DFT results

## CdMgSe3Zn(11-20) surface (space group P3m1), film thickness 10.4 Å
DFT-HSE06 results
E_surf: 0.36 J/m2

## NiWO4 (nickel(II) tungstate) (space group P2/c), Cu on the Ni site, 1 out of 4
PBEsol+DMFT results
maximum PM-phase persistent d-shell moment: 1.804 μ_B
max. d-shell μ_inst: 1.863 μ_B